- Mo vacancy (V_Mo) close to the interface between amorphous HfO2 and the underlying monolayer MoS2, interface 2, 3.1 Å into the single-layer MoS2, bonded to 6 S: r²SCAN+rVV10 (remark: one site in one model; the carrier is trapped on other atoms nearby; not converged with the cell's size; a broken-symmetry spin state; the same calculation in HSE06 missed its lab check) E(+2/+1) − E_v, 1L-MoS2 0.71 eV